Simulation summary

| Formula | Symmetry | Case | Theory | Remark | Surface energy [J/m2] | experimental value |
|---|---|---|---|---|---|---|
| Mo | Im-3m | (110) surface, 17.9 Å film | PBE | - | 2.82 | Mo (Im-3m): mean surface energy 1.96 J/m² (solid-vapor, at the melting point) |
| orthorhombic Ti2HfCN2 | Imm2, No. 44 | (010)-oriented surface, film thickness 8.7 Å | SevenNet-0 (machine-learned potential) | - | 1.51 | - |
| Ga2AlAs3 | P3m1 | (11-20) surface, 4.0 Å film | PET-OMat-S (machine-learned potential) | - | 0.49 | - |
| hexagonal TiNbInC | P-6m2, No. 187 | (11-20)-oriented surface, film thickness 7.9 Å | r2SCAN | doubtful: it includes the strain energy of another functional's geometry | 2.29 | - |
| orthorhombic NbW | Cmmm, No. 65 | (010)-oriented surface, film thickness 15.9 Å | PBEsol | doubtful: it includes the strain energy of another functional's geometry | 3.04 | - |
| wurtzite boron monophosphide | - | (10-10)-oriented surface, film thickness 13.8 Å | LDA | doubtful: it includes the strain energy of another functional's geometry | 1.73 | - |
| face-centered cubic zirconium | - | (001)-oriented surface, film thickness 4.5 Å | LDA | doubtful: it includes the strain energy of another functional's geometry | 1.49 | Zr (α (hcp), P63/mmc): mean surface energy 1.9 J/m² |
| Sc3Al2N5 | Immm | (001) surface, 22.8 Å film | PBEsol | - | 2.78 | - |
| orthorhombic Hg2SeTe | Pmc21, No. 26 | (010)-oriented surface, film thickness 7.7 Å | PET-OMat-S (machine-learned potential) | - | 0.08 | - |
| orthorhombic Cu2NiSn | Pmmn, No. 59 | (100)-oriented surface, film thickness 8.6 Å | PBEsol | - | 1.24 | - |
| orthorhombic Ca2Ag7 | Cmcm, No. 63 | (001)-oriented surface, film thickness 7.1 Å | PBE | - | 0.72 | - |
| monoclinic PdSeS | P21/c, No. 14 | (010)-oriented surface, film thickness 5.8 Å | PBE | doubtful: it includes the strain energy of another functional's geometry | 0.29 | - |